Simulation summary

Calculations on Cl on the C site (ClC) in zinc-blende silicon carbide (q = +3, defect density 1×10²⁰ cm⁻³, without phonon-carrier scattering) with HSE06 (partly with r2SCAN force constants) + T-matrix and Boltzmann transport (remark: the same calculation in r2SCAN missed its lab check on dopants that give free carriers; may not be converged in the phonon mesh; from a small supercell, whose images affect the defect strongly) yield a phonon thermal conductivity at 300 K with the defect's mass mismatch but unchanged force constants of 388 W/(m·K).